Relaxed structures from a DFT study of Ge on In's site at the P core of the 90° Shockley partial in InP (F-43m)

They can include metastable forms and reference structures, such as a clean host or a free molecule. Learned potentials proposed many of the starting structures, and made any amorphous part.

The defect in the dipole's cell (GeIn287P288, charge -1), relaxed in r2SCAN:
576
Lattice="20.4103 -20.5032 0.021 22.9027 20.5032 -0.0398 0 0 16.707" pbc="T T T"
P 21.219 -17.528 0.023
In 23.614 -16.667 0.022
P 16.275 -14.106 0.026
P 23.506 -14.108 0.011
In 18.694 -13.247 0.023
P 11.418 -10.695 0.036
P 18.672 -10.684 0.013
In 13.841 -9.815 0.012
In 21.086 -9.827 0.008
P 21.134 -7.266 0.003
In 30.646 -6.494 0.015
In 8.954 -6.377 0.026
In 16.333 -6.401 0.002
P 37.663 -3.87 0.045
P 8.858 -3.821 0.025
In 3.969 -2.985 0.019
In 18.932 -2.986 -0.004
P 39.706 -0.444 -0.016
In 1.124 0.421 0.018
In 8.194 0.402 0.042
P 36.868 2.917 0.006
In 39.278 3.832 0.003
In 17.378 3.911 -0.009
P 31.894 6.306 0.043
P 24.6 6.417 -0.011
P 17.44 6.454 -0.002
In 34.312 7.216 0.015
In 19.831 7.294 -0.011
In 27.024 7.256 -0.004
P 19.838 9.844 -0.002
P 27.056 9.818 -0.004
In 15.037 10.653 0.02
In 22.235 10.698 -0.01
In 29.478 10.669 0.013
P 29.445 13.233 -0.006
P 22.182 13.253 -0.011
In 17.369 14.087 0.012
In 24.587 14.104 -0.015
P 24.46 16.658 -0.025
In 19.622 17.513 -0.01
P 3.549 -0.446 0.079
In 37.254 0.344 0.089
In 31.866 3.708 0.07
P 14.995 13.199 0.065
In 33.038 -3.058 0.193
In 14.55 0.596 0.196
P 32.624 -0.559 0.278
In 12.061 0.595 1.467
P 12.756 -3.727 1.934
In 12.673 -6.307 2.037
In 25.413 0.434 1.969
P 11.43 3.039 2.016
In 6.76 3.894 2.039
In 13.79 3.946 2.045
In 9.07 7.284 2.03
P 17.626 -17.519 2.117
In 20.031 -16.657 2.114
P 19.915 -14.099 2.106
P 27.087 -14.062 2.07
In 15.008 -13.309 2.116
In 22.32 -13.245 2.099
P 15.026 -10.718 2.104
P 22.285 -10.686 2.093
P 29.454 -10.677 2.071
In 31.867 -9.887 2.08
In 10.217 -9.782 2.125
In 17.453 -9.84 2.103
In 24.684 -9.82 2.089
P 31.855 -7.351 2.075
P 17.512 -7.269 2.104
P 24.717 -7.262 2.085
P 10.233 -7.192 2.111
In 19.939 -6.409 2.093
In 27.117 -6.409 2.078
P 5.229 -3.823 2.119
P 20.1 -3.847 2.095
P 27.224 -3.846 2.07
In 22.526 -2.968 2.072
In 29.627 -3.011 2.073
In 15.281 -2.931 2.06
In 36.536 -2.882 2.129
P 15.91 -0.443 2.116
P 22.96 -0.429 2.053
P 29.971 -0.403 2.094
P 35.92 -0.438 2.081
In 4.795 0.427 2.144
In 18.281 0.429 2.101
In 40.877 0.43 2.068
P 4.397 2.974 2.083
P 18.507 2.987 2.078
P 25.707 2.984 2.053
In 35.561 3.601 2.116
In 28.164 3.801 2.055
In 20.899 3.86 2.075
P 35.484 6.236 2.09
P 21.003 6.417 2.079
P 28.245 6.374 2.074
P 13.843 6.481 2.076
In 30.686 7.204 2.126
In 16.244 7.281 2.086
In 23.405 7.282 2.078
P 16.24 9.827 2.103
P 23.436 9.84 2.081
P 30.71 9.792 2.099
In 18.631 10.682 2.086
In 25.847 10.697 2.081
P 18.579 13.231 2.089
P 25.813 13.257 2.078
In 20.968 14.095 2.08
In 28.231 14.119 2.084
P 20.84 16.645 2.07
In 23.227 17.508 2.064
P 22.875 20.055 2.064
In 34.217 -6.439 2.174
In 7.651 -2.92 2.151
P 32.946 2.664 2.223
P 34.196 -3.895 2.269
P 7.249 -0.381 2.261
Ge 32.232 0.323 2.37
P 12.325 -0.423 3.857
In 37.299 0.38 4
P 30.671 -4.058 4.123
In 11.647 -2.889 4.093
P 26.416 -0.44 4.144
In 28.781 0.455 4.135
P 14.926 2.974 4.118
P 7.881 3.103 4.149
In 10.271 3.94 4.115
In 24.503 3.856 4.144
P 10.262 6.483 4.119
P 21.233 -17.521 4.202
In 23.631 -16.664 4.196
P 16.285 -14.103 4.197
P 23.512 -14.107 4.187
In 25.906 -13.25 4.175
In 18.702 -13.246 4.191
P 11.418 -10.709 4.202
P 18.678 -10.687 4.186
P 25.858 -10.697 4.173
In 28.255 -9.866 4.162
In 13.829 -9.786 4.18
In 21.091 -9.831 4.18
P 21.137 -7.272 4.177
P 28.252 -7.323 4.162
P 13.859 -7.197 4.158
In 30.665 -6.582 4.162
In 16.308 -6.372 4.186
In 23.541 -6.402 4.17
In 9.033 -6.247 4.201
P 37.704 -3.875 4.183
P 16.431 -3.807 4.191
P 23.682 -3.846 4.165
P 9.07 -3.64 4.208
In 3.944 -2.995 4.198
In 18.898 -2.965 4.174
In 26.088 -2.989 4.161
P 3.556 -0.45 4.19
P 19.362 -0.432 4.229
P 39.744 -0.436 4.168
In 1.151 0.43 4.176
In 14.72 0.401 4.192
In 21.792 0.439 4.164
P 36.887 2.936 4.199
P 22.085 2.991 4.158
P 29.317 2.96 4.201
In 17.311 3.84 4.157
In 39.296 3.84 4.16
P 31.886 6.273 4.222
P 17.407 6.4 4.171
P 24.615 6.419 4.158
In 34.307 7.199 4.171
In 12.658 7.297 4.164
In 19.802 7.261 4.166
In 27.035 7.276 4.154
P 12.645 9.836 4.166
P 19.824 9.816 4.17
P 27.08 9.846 4.163
In 15.043 10.662 4.19
In 22.221 10.682 4.169
In 29.507 10.717 4.174
P 15.011 13.205 4.219
P 22.173 13.237 4.168
P 29.512 13.301 4.165
In 17.388 14.085 4.176
In 24.576 14.093 4.165
P 24.444 16.646 4.158
In 19.655 17.521 4.164
In 32.966 -3.086 4.348
In 31.835 3.67 4.31
In 8.368 0.585 4.389
P 32.301 -0.579 4.89
In 10.854 0.587 5.656
P 30.288 -0.616 5.91
P 27.228 -3.88 6.245
In 29.633 -3.107 6.195
P 36.235 -0.475 6.157
In 40.914 0.444 6.239
In 25.328 0.467 6.249
P 11.437 3.038 6.178
In 20.888 3.847 6.242
In 13.826 3.862 6.221
P 13.839 6.419 6.233
In 9.071 7.282 6.219
In 23.403 7.27 6.246
In 28.22 14.097 6.247
P 17.619 -17.512 6.297
In 20.031 -16.656 6.291
P 19.912 -14.098 6.283
P 27.088 -14.065 6.277
In 15.074 -13.229 6.283
In 22.319 -13.247 6.276
P 15.053 -10.661 6.267
P 22.284 -10.687 6.271
P 29.454 -10.674 6.254
In 31.858 -9.862 6.277
In 10.22 -9.782 6.285
In 17.478 -9.817 6.272
In 24.683 -9.822 6.258
P 17.528 -7.257 6.261
P 24.717 -7.267 6.258
P 31.849 -7.322 6.278
P 10.233 -7.192 6.285
In 34.234 -6.476 6.33
In 19.95 -6.404 6.263
In 27.122 -6.436 6.254
In 12.672 -6.308 6.269
P 5.208 -3.852 6.276
P 20.1 -3.848 6.254
P 12.744 -3.722 6.274
In 22.522 -2.975 6.254
In 36.53 -3.024 6.266
In 7.618 -2.927 6.274
In 15.249 -2.914 6.301
P 7.004 -0.438 6.324
P 22.931 -0.435 6.262
In 4.636 0.421 6.314
In 18.121 0.437 6.303
P 4.388 2.98 6.272
P 18.483 2.983 6.25
P 25.675 3.01 6.252
In 35.665 3.834 6.286
In 6.761 3.887 6.265
In 28.107 3.882 6.252
P 20.998 6.408 6.252
P 28.228 6.432 6.261
P 35.56 6.396 6.269
In 30.678 7.232 6.282
In 16.228 7.267 6.258
P 16.235 9.817 6.273
P 23.432 9.829 6.255
P 30.707 9.813 6.264
In 18.631 10.667 6.258
In 25.845 10.68 6.252
P 18.586 13.216 6.256
P 25.804 13.239 6.251
In 20.973 14.092 6.259
P 20.851 16.646 6.254
In 23.237 17.517 6.253
P 22.924 20.072 6.251
P 34.186 -3.927 6.403
P 15.662 -0.376 6.417
P 33.234 2.922 6.403
In 33.917 0.447 6.677
P 10.584 -0.439 8.033
In 29.136 0.453 8.147
P 26.645 -0.426 8.236
In 37.376 0.396 8.232
In 25.9 -13.2 8.35
P 25.876 -10.651 8.349
In 28.28 -9.817 8.34
P 28.306 -7.263 8.344
P 13.895 -7.233 8.335
In 23.55 -6.396 8.347
P 30.79 -3.863 8.334
P 16.483 -3.842 8.348
P 23.703 -3.834 8.337
In 18.926 -2.983 8.349
In 26.113 -2.956 8.318
In 11.275 -2.907 8.266
P 19.357 -0.448 8.345
P 39.772 -0.45 8.333
In 21.756 0.449 8.33
P 7.938 2.979 8.331
P 22.064 2.997 8.34
P 29.395 2.99 8.293
P 15.005 3.109 8.333
In 10.297 3.894 8.278
In 17.377 3.913 8.343
In 24.479 3.873 8.338
P 10.258 6.442 8.3
P 24.597 6.427 8.345
P 17.439 6.458 8.347
In 12.658 7.255 8.319
In 19.831 7.294 8.344
P 12.649 9.796 8.327
In 22.236 10.694 8.347
P 29.446 13.236 8.343
In 17.391 14.041 8.346
In 24.59 14.1 8.344
P 24.466 16.655 8.341
In 19.644 17.497 8.341
P 21.23 -17.521 8.383
In 23.624 -16.658 8.378
P 16.285 -14.09 8.378
P 23.517 -14.097 8.366
In 18.704 -13.238 8.373
P 11.419 -10.672 8.384
P 18.678 -10.676 8.365
In 13.844 -9.804 8.362
In 21.093 -9.822 8.359
P 21.139 -7.26 8.355
In 8.955 -6.374 8.376
In 16.333 -6.396 8.354
In 30.707 -6.427 8.358
P 37.694 -3.918 8.356
P 8.858 -3.818 8.377
In 3.975 -2.987 8.38
P 3.57 -0.446 8.449
In 1.155 0.429 8.406
In 8.194 0.402 8.397
P 36.89 2.936 8.37
In 31.883 3.772 8.435
In 39.302 3.852 8.351
P 31.89 6.352 8.381
In 34.313 7.246 8.356
In 27.018 7.275 8.354
P 19.837 9.844 8.352
P 27.053 9.832 8.351
In 15.039 10.648 8.364
In 29.479 10.672 8.355
P 15 13.197 8.404
P 22.184 13.249 8.35
In 33.195 -3.071 8.584
In 14.551 0.596 8.55
P 33.938 -0.602 9.178
In 12.062 0.594 9.821
P 35.973 -0.614 10.134
P 12.757 -3.721 10.288
P 30.025 -0.5 10.302
In 25.393 0.448 10.33
P 27.085 -14.062 10.424
P 22.286 -10.684 10.445
P 29.448 -10.681 10.425
In 31.859 -9.899 10.43
In 24.685 -9.822 10.441
P 31.843 -7.364 10.428
P 24.719 -7.266 10.434
In 19.944 -6.403 10.444
In 27.119 -6.422 10.427
In 12.675 -6.3 10.391
P 27.223 -3.864 10.409
P 20.1 -3.841 10.445
In 22.526 -2.965 10.42
In 29.621 -3.043 10.413
In 15.283 -2.927 10.416
P 22.95 -0.424 10.402
In 40.86 0.444 10.443
P 4.399 2.974 10.441
P 11.43 3.038 10.368
P 18.504 2.991 10.432
P 25.709 2.996 10.405
In 35.552 3.713 10.443
In 28.166 3.823 10.415
In 6.761 3.894 10.393
In 13.79 3.945 10.398
In 20.895 3.864 10.435
P 35.511 6.314 10.435
P 21.002 6.422 10.437
P 28.245 6.392 10.429
P 13.842 6.479 10.428
In 9.067 7.28 10.382
In 16.244 7.279 10.437
In 23.405 7.284 10.439
P 23.436 9.842 10.44
P 30.71 9.818 10.448
In 18.631 10.676 10.444
In 25.848 10.699 10.442
P 25.815 13.258 10.438
In 20.967 14.09 10.439
In 28.235 14.115 10.44
P 20.836 16.644 10.436
In 23.225 17.508 10.425
P 22.857 20.056 10.431
P 17.633 -17.508 10.471
In 20.041 -16.651 10.471
P 19.916 -14.095 10.459
In 15.032 -13.269 10.466
In 22.322 -13.243 10.453
P 15.038 -10.688 10.457
In 10.219 -9.766 10.477
In 17.464 -9.825 10.455
P 17.518 -7.257 10.456
P 10.235 -7.18 10.464
In 34.225 -6.538 10.548
P 5.233 -3.827 10.478
In 36.513 -3.123 10.456
In 7.655 -2.922 10.507
P 15.91 -0.44 10.473
In 4.805 0.428 10.513
In 18.28 0.433 10.462
In 30.681 7.237 10.473
P 16.238 9.825 10.453
P 18.576 13.227 10.452
P 7.256 -0.382 10.62
P 33.035 2.882 10.571
P 34.166 -4.005 10.702
In 32.338 0.408 10.903
P 12.326 -0.422 12.213
In 11.65 -2.888 12.449
In 28.829 0.421 12.351
In 37.083 0.417 12.431
P 16.277 -14.109 12.549
P 23.507 -14.11 12.542
In 18.697 -13.252 12.545
In 25.901 -13.255 12.53
P 18.676 -10.69 12.538
P 25.851 -10.703 12.527
In 28.248 -9.875 12.518
In 13.837 -9.77 12.536
In 21.088 -9.834 12.533
P 21.135 -7.274 12.527
P 28.242 -7.334 12.517
P 13.864 -7.185 12.512
In 30.657 -6.598 12.522
In 16.314 -6.365 12.541
In 23.539 -6.403 12.518
P 30.64 -4.078 12.482
P 16.437 -3.801 12.546
P 23.679 -3.847 12.509
In 18.904 -2.962 12.529
In 26.085 -2.987 12.494
P 3.545 -0.452 12.547
P 26.442 -0.44 12.47
P 39.567 -0.438 12.452
In 1.135 0.427 12.541
In 14.721 0.402 12.55
In 21.804 0.438 12.528
P 29.361 2.941 12.516
P 14.925 2.976 12.473
P 22.087 2.991 12.513
P 36.851 2.967 12.518
P 7.881 3.101 12.503
In 17.311 3.842 12.513
In 39.29 3.831 12.509
In 10.271 3.936 12.469
In 24.507 3.853 12.503
P 17.405 6.402 12.526
P 24.619 6.416 12.515
P 10.259 6.478 12.471
In 34.315 7.233 12.528
In 12.655 7.291 12.517
In 19.799 7.265 12.525
In 27.04 7.275 12.518
P 12.64 9.829 12.517
P 19.82 9.821 12.533
P 27.084 9.844 12.522
In 22.219 10.683 12.527
In 29.509 10.718 12.535
P 22.17 13.239 12.529
P 29.516 13.301 12.523
In 17.381 14.067 12.546
In 24.574 14.093 12.523
P 24.441 16.647 12.517
In 19.624 17.524 12.513
P 21.232 -17.523 12.559
In 23.631 -16.665 12.553
P 11.424 -10.682 12.557
In 9.036 -6.247 12.559
P 37.678 -3.882 12.577
P 9.074 -3.64 12.565
In 3.943 -2.996 12.554
P 19.371 -0.43 12.586
In 31.856 3.779 12.649
P 31.881 6.356 12.583
In 15.046 10.63 12.554
P 15.013 13.167 12.604
In 8.373 0.584 12.747
In 32.93 -3.122 12.77
P 32.258 -0.633 13.335
In 10.856 0.588 14.014
P 30.194 -0.658 14.225
P 11.438 3.038 14.534
P 17.596 -17.52 14.644
In 20.014 -16.669 14.643
P 19.898 -14.109 14.638
P 27.083 -14.071 14.631
In 22.306 -13.257 14.631
In 15.077 -13.226 14.639
P 15.055 -10.658 14.621
P 22.271 -10.697 14.625
P 29.447 -10.685 14.609
In 31.851 -9.877 14.631
In 10.222 -9.783 14.649
In 17.48 -9.817 14.626
In 24.67 -9.834 14.611
P 17.531 -7.256 14.615
P 24.696 -7.28 14.609
P 31.83 -7.34 14.64
P 10.236 -7.193 14.644
In 27.097 -6.452 14.604
In 19.954 -6.404 14.616
In 12.674 -6.307 14.626
P 5.209 -3.854 14.63
P 27.176 -3.898 14.592
P 20.108 -3.848 14.607
P 12.747 -3.721 14.63
In 29.579 -3.15 14.56
In 22.532 -2.975 14.606
In 7.619 -2.929 14.629
P 36.149 -0.473 14.604
P 22.968 -0.438 14.613
In 25.384 0.446 14.609
In 40.789 0.425 14.566
P 4.387 2.977 14.625
P 18.484 2.983 14.605
P 25.691 2.996 14.599
In 20.89 3.845 14.598
In 28.131 3.842 14.58
In 35.648 3.847 14.646
In 6.76 3.882 14.618
In 13.825 3.863 14.576
P 13.837 6.419 14.588
P 20.999 6.406 14.607
P 28.238 6.403 14.612
P 35.563 6.407 14.619
In 9.068 7.272 14.572
In 16.229 7.261 14.618
In 23.404 7.267 14.601
P 16.237 9.809 14.642
P 23.434 9.826 14.609
P 30.707 9.817 14.632
In 18.625 10.678 14.621
In 25.846 10.678 14.609
P 18.574 13.231 14.635
P 25.805 13.237 14.605
In 20.961 14.104 14.613
In 28.221 14.095 14.603
P 20.828 16.66 14.603
In 23.217 17.525 14.601
P 22.838 20.073 14.578
In 34.216 -6.501 14.704
In 36.479 -3.022 14.662
In 15.253 -2.913 14.657
P 7.004 -0.44 14.677
In 4.636 0.419 14.665
In 18.127 0.436 14.66
P 33.228 2.96 14.721
In 30.676 7.238 14.667
P 34.154 -3.962 14.799
P 15.666 -0.375 14.772
In 33.829 0.477 15.047
P 10.583 -0.441 16.388
In 29.256 0.404 16.491
In 11.275 -2.91 16.621
P 26.697 -0.439 16.609
P 29.39 2.957 16.64
In 10.297 3.894 16.633
In 25.888 -13.217 16.704
P 25.855 -10.671 16.703
In 28.257 -9.849 16.695
P 28.253 -7.304 16.699
P 13.894 -7.242 16.69
In 23.544 -6.4 16.704
P 30.681 -3.959 16.694
P 16.487 -3.846 16.702
P 23.698 -3.839 16.696
In 26.105 -2.95 16.681
P 19.371 -0.451 16.696
In 21.777 0.439 16.679
P 7.939 2.978 16.684
P 22.073 2.99 16.69
P 15.005 3.11 16.688
In 24.491 3.862 16.685
P 10.257 6.442 16.654
In 12.658 7.256 16.675
P 12.648 9.797 16.683
